Q: What does optB86b-vdW give for the (110) surface of RhPt2Al3 in P4/mmm (8.2 Å film) (remark: doubtful: it includes the strain energy of another functional's geometry)?
A: The surface formation energy is 1.59 J/m2.